Computed values

Q: What does DFT-HSE06 give for BaSe2 (space group C2/c)?
A: The calculated direct gap E_g^dir is 1.72 eV.

Q: What does DFT-HSE06 give for ScCoTe (space group F-43m)?
A: The calculated direct gap E_g^dir is 1.74 eV.

Task: estimate the DFT-HSE06 result for Ca4TeSeS2 (space group R-3m).
Answer: calculated direct gap E_g^dir 2.98 eV

Task: estimate the DFT-HSE06 result for Cd3PI3 (space group Pm).
Answer: calculated direct gap E_g^dir 2.31 eV

Task: estimate the r2SCAN+rVV10 result for TiPO3F3 (space group R3).
Answer: calculated direct gap E_g^dir 3.36 eV

Q: What does DFT-HSE06 give for BeSiO3 (space group C222_1)?
A: The calculated direct gap E_g^dir is 8.08 eV.

Task: estimate the DFT-r2SCAN result for Co2OCl2 (space group Fddd).
Answer: calculated direct gap E_g^dir 1.27 eV

Q: What does DFT-HSE06 give for CuLi5As2 (space group Pmmn)?
A: The calculated direct gap E_g^dir is 1.46 eV.

Q: What does DFT-HSE06 give for Si9Sb (space group P2/m)?
A: The calculated direct gap E_g^dir is 0.92 eV.

Q: What does DFT-r2SCAN give for Fe3Cu3Sr2O8 (space group P-3)?
A: The calculated direct gap E_g^dir is 1.41 eV.

Task: estimate the DFT-r2SCAN result for Cu2O5S (space group Fddd).
Answer: calculated direct gap E_g^dir 1.37 eV

Task: estimate the r2SCAN+rVV10 result for NiK4P2 (space group R-3m).
Answer: calculated direct gap E_g^dir 0.98 eV